According to r²SCAN, NbB on N-terminated diamond(001) has an energy per unit interface area of 3.04 J/m2.
According to r2SCAN+rVV10, samarium(0001) covered by niobium(110) has a separation work of 2.92 J/m2, a shortest interatomic distance across the interface of 2.90 Å and a contact potential difference Φ(Nb) − Φ(Sm) of 1.35 eV.
At the r2SCAN+rVV10 level, a vertical tellurium dioxide/tungsten disulfide heterostructure of monolayers shows an adhesion energy of 16.54 meV/Å^2, a vdW gap width of 3.122 Å and an interface dipole barrier of -0.064 eV.
According to r2SCAN+rVV10, a calcium(111)/orthorhombic perovskite-type lanthanum scandate (100) stack has an interfacial spacing d of 1.66 Å.
According to r2SCAN+rVV10 with HSE06 band edges, the niobium iron antimonide (110)/PbBi2S4(001) interface has a valence band step from PbBi2S4 to NbFeSb of 0.71 eV.
According to r2SCAN+rVV10 with HSE06 band edges, the Ba3As2O8(0001)/yttrium oxyfluoride (0001) interface has a valence band step from YOF to Ba3As2O8 of 1.67 eV and a conduction band step from YOF to Ba3As2O8 of 1.28 eV.
According to r2SCAN+rVV10, tungsten disulfide (0001) covered by tin dioxide (101) has a separation work of 0.43 J/m2, a shortest interatomic distance across the interface of 2.86 Å and a potential step due to the interface dipole of 0.51 eV.
According to r2SCAN+rVV10, gallium selenide (0001) (P6_3/mmc) covered by hexagonal silicon nitride (0001) has a separation work of 0.39 J/m2, a shortest interatomic distance across the interface of 2.76 Å and a potential step due to the interface dipole of 1.38 eV.
At the r2SCAN with HSE06 band edges level, crystalline HfYN2 deposited on a-HfSiO4 (remark: a learned potential made the glass; doubtful) shows a φ_Bp of 4.984 eV.
According to r2SCAN+rVV10 with HSE06 band edges, a film of trinickel phosphide (110) on lithium phosphide (0001) (remark: this method failed a lab check: a barrier's change between two metals on one substrate) has a φ_Bn of 0.19 eV and a φ_Bp of 1.09 eV.
At the r2SCAN+rVV10 with HSE06 band edges level, a vertical indium monoselenide/zirconium diselenide heterostructure of monolayers shows a conduction band step from ZrSe2 to InSe of 0.828 eV.
At the r2SCAN+rVV10 level, I-42d ZnSnAs2(110) on I-42d ZnGeAs2(110) shows a separation work of 1.64 J/m2, a shortest interatomic distance across the interface of 2.43 Å and an interface dipole barrier of -0.09 eV.
At the r2SCAN+rVV10 with HSE06 band edges level, the hexagonal molybdenum disulfide (0001)/Cu3VS4(110) interface shows a valence band step from Cu3VS4 to MoS2 of -0.45 eV and a conduction band step from Cu3VS4 to MoS2 of -1.01 eV.
According to r²SCAN, Zr substituting for Ti at the C54-TiSi2(111)/Si(001) interface (1.12 x 10^14 cm^-2) (remark: an idealized interface; this method failed its lab check) has a barrier height for electrons (Φ_B,n) of 0.32 eV and a Schottky barrier height for holes of 0.46 eV.
At the r2SCAN+rVV10 level, RbHgF3(110) covered by cesium lead chloride (110) shows a separation work of 0.55 J/m2, a shortest interatomic distance across the interface of 2.32 Å and a potential step due to the interface dipole of -0.19 eV.
At the r2SCAN+rVV10 level, Im-3m Nb(110) on F-43m AlP(110) (remark: this method failed a lab check: work of separation) shows a separation work of 2.77 J/m2.
At the r²SCAN level, CuZn on α-Ga2O3(0001) shows an energy per unit interface area of 1.14 J/m2.
At the r2SCAN with HSE06 band edges level, the lead–N-terminated diamond(100) interface (remark: this method failed its lab check) shows a φ_Bn of 3.42 eV and a φ_Bp of 1.88 eV.
According to r2SCAN with hybrid band edges, single-layer tungsten disulfide covered by a-TaO1.52N0.65 (remark: a learned potential made the glass; this method failed its lab check) has an electron barrier height of 0.352 eV and a hole barrier height of 1.37 eV.
According to r²SCAN, crystalline MoPt deposited on a-Al2O3, interfacial oxygen 2 nm⁻² (remark: a learned potential made the glass) has an electrode work function (WF) after interface cleavage of 5.103 eV and a work of separation W_sep without relaxation of 2.122 J/m2.
According to r2SCAN with hybrid band edges, gallium nitride covered by a-Ca0.9Al0.1O1.05 (remark: a learned potential made the glass; this method failed a lab check: barrier for electrons) has an electron barrier height of 1.265 eV.
At the a dielectric-dependent hybrid with spin–orbit coupling level, the strontium titanate–CaHf0.75Ti0.25O3 heterointerface on SrTiO3(001) shows a valence band step from CaHf0.75Ti0.25O3 to SrTiO3 of 0.550 eV, a theoretical band gap E_g of SrTiO3 of 3.447 eV and a theoretical band gap E_g of CaHf0.75Ti0.25O3 of 5.098 eV.
At the r2SCAN+rVV10 with HSE06 band edges level, I4/mmm Bi2O2Se(103) on F-43m GaAs(110) shows a valence band step from GaAs to Bi2O2Se of -0.89 eV.
At the HSE06 level, interfacial C occupying an Ge-or-Si site in the NiSi0.5Ge0.5(010)/Si0.5Ge0.5(001) contact (1.62 x 10^14 cm^-2) (remark: another sort of site lies lower; an idealized interface; the same calculation in r2SCAN failed its lab check) shows a barrier height for electrons (Φ_B,n) of 0.71 eV and a Schottky barrier height for holes of 0.21 eV.